Computed values

lanthanum-doped ZrO₂, monoclinic P21/c polymorph, 6.25% cation-site substitution, 1.56% of O sites vacant as compensation, epitaxial constraint: polar phase (001), biaxial strain -1%, orientation of lowest energy for this phase, 1 SQS, Zr₃₀La₂O₆₃ by DFT-LDA (remark: not checked against measurements) -> mean static permittivity (at fixed strain) 19.6, static permittivity normal to the film (at fixed strain, with its long axis along the film's normal and its twofold axis in the film's plane) 16.7, mean optical permittivity 5.31, lowest principal static permittivity (at fixed strain) 16.6, middle principal static permittivity (at fixed strain) 20.6, highest principal static permittivity (at fixed strain) 21.7
tetragonal (P42/nmc) ZrO2 with N on 3.12% of the anion sites and compensating vacancies on 1.56% of the O sites, stress-free, Zr32O61N2 cell by HSE06 hybrid DFT (remark: the same calculation in r2SCAN+rVV10 missed its lab check) -> mean static permittivity (at fixed strain) 46.5, lowest principal static permittivity (at fixed strain) 19.9, middle principal static permittivity (at fixed strain) 57.5, highest principal static permittivity (at fixed strain) 62.1